When the Ag4Al (110) surface in I4/m (9.0 Å thick film) is calculated with HISS (remark: doubtful), the density of states within about 0.2 eV of the Fermi energy is 0.263 states/eV per atom. We ran r2SCAN meta-GGA on a neutral missing As atom (v(As)) (site 3 of 4) in Al4B3P3As4 in R3m (56-atom supercell, referenced to the pure elements) and found that its formation energy E_f is 2.71 eV.